DFT results

CuMnGaS3 (P1) by GW (G₀W₀@r2SCAN) => theoretical bandgap energy 1.38 eV